Computed values

Formula	Symmetry	Method	Shear modulus G [GPa]	E [GPa]
tetragonal Cs2PbGe	P-42c	r²SCAN	5	12
Sr2ScGaO5	Ima2	r²SCAN	63	162